amorphous InGaZnO_x (In/Ga/Zn molar ratio 3/1/1), O atom (bonded to 2 In, 1 Ga and 1 Zn; 3.24 Å from the defect) at an O vacancy holding two H (charge +2; as one H on metal and a hydroxyl; the missing O was bonded to 3 In; nearest metals In at 1.8 Å, In at 2.5 Å, In at 2.7 Å, Zn at 3.3 Å and In at 3.5 Å) by LAK on r2SCAN geometries (remark: such values missed their lab check; a learned potential made the glass; the sign means little, as η is near 1) → ¹⁷O C_Q 2.22 MHz
amorphous Ta2O5 with 4.7 OH per nm², reaction O-H* + MoOCl4 → O-MoOCl3* + HCl, 1.27 nm² cell, gas at 10 Pa by transition-state theory on optB88-vdW//r2SCAN+rVV10 (remark: r2SCAN+rVV10 missed its lab check on sticking probabilities; a lower path may exist; a proton moves first, over the path's highest saddle; includes a surface proton's move; one patch of a glass that a learned potential made; other bonds change too; the slab has a lower form) → Arrhenius activation energy of the reaction from the adsorbed state at 250 °C 0.21 eV, log10 of the forward rate constant from the adsorbed state (s⁻¹) at 250 °C 10.6
alpha-quartz SiO2 [P3221], Mg on Si's site next to P on Si's site, charge 0, spin 1/2, about C1 symmetry, nucleus: O with 1 Si at 1.56 Å and 1 Mg at 1.83 Å, 3.05 Å from the atom with the most spin by r2SCAN on HSE06 geometries (remark: HSE06, which gave the structure, may spread the hole too far; in a test radical the isotropic part was over 25% off the all-electron value) → isotropic ¹⁷O hyperfine constant A_iso -7.17 MHz, anisotropic part b of the ¹⁷O hyperfine interaction (A∥ = a_iso + 2b) -12.1 MHz
Heusler LiAg2In [Fm-3m], (111) top surface, current in that plane and perpendicular to [10-1], single crystal with fully diffuse surfaces by r2SCAN + a Boltzmann size-effect model (remark: not checked against measurements; its bulk resistivity comes from a calculation that missed its lab check) → thin-film resistivity at 295 K and 5 nm thickness 17.0 μΩ·cm, thin-film resistivity at 295 K and 10 nm thickness 12.2 μΩ·cm, thin-film resistivity at 295 K and 20 nm thickness 9.62 μΩ·cm
water-solvated [Ta(C3H7NO2)(OH)5] complex, octahedral, singlet, ligand bound by 1 carboxyl O, protonated at amine N; ligand, in any protonation state: β-alaninate by ωB97M-V/SMD//B3LYP-D4 with 12 explicit outer waters → combined IAO charge of all outer-sphere H2O molecules -0.10 e
(0001)-oriented β-Si3N4 covered by OH and NH species at respective areal densities of 6.0 and 6.0 per nm², etch step (*N)2(*NH)SiF + HF(g) → (*N)2SiF2···*NH2 (HF adding across the Si-N back bond (to *NH), with a neighbouring group of the surface as the proton's relay), in-plane cell area of 1.50 nm² by transition-state theory on HSE06-D3(BJ)//r2SCAN+rVV10 with a CCSD(T) cluster correction (remark: r2SCAN+rVV10 missed its lab check on barriers; the surface is metastable, as it has a lower form) → common logarithm of the rate in s⁻¹ per empty site for crossing the barrier from the gas at 1 Torr and 25 °C -14.1, common logarithm of the rate in s⁻¹ per empty site for crossing the barrier from the gas at 1 Torr and 250 °C -7.2, common logarithm of the rate in s⁻¹ per empty site for crossing the barrier from the gas at 1 Torr and 600 °C -3.6, log₁₀ of the surface reaction rate constant k (s⁻¹) from the adsorbed state at 25 °C -11.7, log₁₀ of the surface reaction rate constant k (s⁻¹) from the adsorbed state at 250 °C -1.5, log₁₀ of the surface reaction rate constant k (s⁻¹) from the adsorbed state at 600 °C 3.8
carbon (C) [Fd-3m], interstitial Ni (Ni_i) diffusion, path: the lowest for long-range travel, charge 0 by DFT-HSE06 → diffusion barrier 0.43 eV
Ta solute at the (20-21)[1-210] STGB in hcp Ru, on Ru sites, solute coverage 1.39 atoms/nm² by PBEsol + Landauer transport (remark: the same calculation in r2SCAN missed its lab check on pure metals' clean boundaries; may not be converged) → excess specific resistance relative to the clean boundary 0.078 fΩ m², areal resistance 0.550 fΩ m², mean electron reflectivity 45.1 %, Landauer conductance per unit cross-sectional area 0.8203 ×10¹⁵ S/m²